HSE06 hybrid DFT run on CaI2, point defect Br(I) in a sheet, 1 in 24 finished: lattice parameter a = 4.524 Å, height difference Δz between the highest and lowest atoms = 3.567 Å, doped-site bond distance d_avg, averaged over the 3 nearest neighbours = 2.929 Å, per-atom area change ΔA/A0 = -0.514 %